Simulation summary

When a neutral Cu-on-Al antisite (next to 10 Al, 1 Cu and 1 Mo) in MoCuAl10 (P-1) (36-atom cell) is calculated with DFT (r2SCAN), the mean radial displacement of the defect's first coordination shell (positive outward) is -0.037 Å and the maximum atomic displacement in the host lattice is 0.113 Å. When neutral Ta on the Hf site (Ta<sub>Hf</sub>) in HfTa<sub>2</sub>C<sub>2</sub> (Immm, orthorhombic) (35 atoms/cell) is calculated with DFT (r2SCAN), the mean radial displacement of the defect's first coordination shell (positive outward) is -0.038 Å and the maximum atomic displacement in the host lattice is 0.045 Å.